Calculated properties

Within TASK, interstitial H near the interface of SiO2 on Si(001) under 1.5% biaxial tension (8.2 Å on the Si side of interface 1, coordinated by 2 Si at charge +1 and by 1 Si at charge -1) (remark: one site in one model; a metastable level in HSE06; the same calculation in HSE06 missed its lab check) is found to have a thermodynamic charge-state transition energy (+1/0) from the top of the silicon valence band of 0.50 eV and a thermodynamic charge-state transition energy (0/-1) from the top of the silicon valence band of 0.56 eV.